First-principles data

| Formula | Space group | Case | Theory | Remark | Result | measured |
|---|---|---|---|---|---|---|
| tetragonal CuMo | P4/mmm | on the lattice of MoIr | DFT-LDA | - | density of states within about 0.2 eV of the Fermi energy 0.877 states/eV per atom; average vF 4.687 10⁵ m/s | - |
| hexagonal CoCrN2 | P6_3mc | on the lattice of CoMoN2 | DFT (PBEsol) | without LO-TO splitting | ω_max(Γ) 663 cm⁻¹ | - |
| monoclinic ordered InGa0.5Al0.5Sb0.5As2.5 | Cm | +4.5% uniaxial strain along [001] | HSE06 hybrid DFT | - | computed electronic band gap 0.6 eV | - |
| CoNi3Al2 | P2/m | - | DFT (PBEsol) | - | compression modulus 187 GPa | - |
| TiTaRu2 | Cmcm | - | DFT (PBEsol) | - | wavenumber of the lowest-lying optical phonon at the Brillouin zone centre (negative if imaginary) 103.6 cm⁻¹; λe-ph 0.840; average distance an electron travels between collisions at room temperature 3.795 nm | - |
| wurtzite ZnO | P63mc | - | DD-r²SCANH | - | computed electronic band gap 3.3 eV | band gap 3.44 eV (wurtzite, direct, low temperature) |
| tetragonal La2NSc2Si2 | I4/mmm | - | DFT (PBEsol) | - | wavenumber of the lowest-lying optical phonon at the Brillouin zone centre (negative if imaginary) 92.04 cm⁻¹; phonon resistivity ρph perpendicular to c at room temperature 104.3 μΩ·cm; phonon-induced electrical resistivity in the c direction at room temperature 97.93 μΩ·cm; λe-ph 0.404; average distance an electron travels between collisions at room temperature 2.272 nm | - |
| rhombohedral Au3KNa2P2 | R-3m | - | DSH | - | computed minimum vertical band gap 1.501 eV | - |
| rhombohedral F6ScTl | R-3 | - | HSE06 hybrid DFT | - | computed electronic band gap 6.3 eV | - |
| monoclinic HfO3Pb | P2_1/m | - | PET-OMAD-S (machine-learned potential) | without LO-TO splitting | ω_max(Γ) 654 cm⁻¹ | - |
| orthorhombic Nb2Pd3 | Immm | +3% uniaxial strain along [010], other dimensions held | DFT (PBEsol) | without LO-TO splitting | ω_max(Γ) 195 cm⁻¹ | - |
| monoclinic ordered ZnS0.25Se0.25Te0.5 | Cm | +1.5% uniaxial strain along [010] | DD-r²SCANH | - | computed minimum vertical band gap 1.601 eV | - |
| SrZnC2O6 | R-3 | - | DFT (PBEsol) | - | volume 11 Å^3/atom | - |
| rhombohedral LaNiSi2 | R-3m | - | DFT (PBEsol) | - | product of resistivity and electron mean free path in the ab plane 14.38 10⁻¹⁶ Ω m²; bulk resistivity × MFP, c direction 17.67 10⁻¹⁶ Ω m² | - |
| TaCoIrAl | Pmmm | - | PBEsol+SOC | - | density of states within about 0.2 eV of the Fermi energy 0.753 states/eV per atom; largest single-site spin moment (m_max) 0.507 μB; maximum absolute local orbital moment 0.012 μB | - |
| orthorhombic Al2O3 | Cmc2_1 | +1% biaxial strain in the (001) plane | DFT (PBEsol) | - | strain energy 1.770 meV/atom; average in-plane stress (tensile positive) 2.324 GPa | - |
| HfZrN2O | I4mm | at 12 GPa | DFT (PBEsol) | - | volume 16 Å^3/atom | - |
| tetragonal Pt5Sn2 | P4/mmm | - | WC | - | computed electronic band gap 0.0 eV | - |
| cubic F6HfV | Fm-3m | - | PBEsol+DMFT | - | highest long-lived on-site d-electron moment in the paramagnetic (PM) phase 2.955 μB; max. instantaneous d moment 2.983 μB | - |
| cubic NiV | Pm-3m | - | r2SCAN meta-GGA | doubtful | formation energy -0.1 eV atom⁻¹ | - |
| Hf3ZrTi2N6 | P-6m2 | - | SCAN | doubtful: it includes the strain energy of another functional's geometry | formation energy -1.8 eV atom⁻¹ | - |
| hexagonal Li2Sr | P6/mmm | - | SevenNet-0 (machine-learned potential) | - | volume 34 Å^3/atom | - |
| trigonal C4Si3Ti | P3m1 | at 7.5 GPa | DFT (PBEsol) | - | volume 11 Å^3/atom | - |
| orthorhombic LaO3Y | Pnma | - | r2SCAN meta-GGA | without LO-TO splitting | ω_max(Γ) 608 cm⁻¹ | - |